Sr4Mn3ReSi4 [I-42m, no. 121] by r²SCAN → density of states within about 0.4 eV of the Fermi level 0.490 states/eV per atom, spin polarisation near the Fermi level 1.96 %, shear modulus (Hill average) 24.94 GPa, Young's modulus (Hill average) 57.17 GPa, largest spin moment on one atom 3.812 μB, Poisson's ratio (Hill average) 0.146
CaAu2In2 [P-1], Cd substituting for In (5-fold site), 1 in 12 by r2SCAN+SOC → density of states within about 0.4 eV of the Fermi level 0.281 states/eV per atom